Simulation summary

DFT-HSE06 gives C_O in α-gallium(III) oxide (space group R-3c, #167) (charge +4, C relaxed off the site, like an interstitial beside a vacancy) a distance from C to O (the 2 nearest O among the neighbors of C and of its starting site) of 1.31 Å, a stretching force constant between C and O (the 2 nearest O among the neighbors of C and of its starting site) of 30.7 eV/Å², a distance from C to Ga (the 2 nearest Ga among the neighbors of C and of its starting site) of 2.84 Å, a stretching force constant between C and Ga (the 2 nearest Ga among the neighbors of C and of its starting site) of 0.1 eV/Å², a distance from C to Ga (the 3rd to 4th nearest Ga among the neighbors of C and of its starting site) of 3.04 Å and a stretching force constant between C and Ga (the 3rd to 4th nearest Ga among the neighbors of C and of its starting site) of 0.5 eV/Å².